We ran r2SCANh on cubic Ca3Bi2Ge3O12 (Ia-3d) and found that its calculated band gap is 4.1 eV. We ran DFT-HSE06 on orthorhombic ordered Ba0.5Ca0.5TiO3 (Amm2) and found that its calculated band gap is 3.7 eV.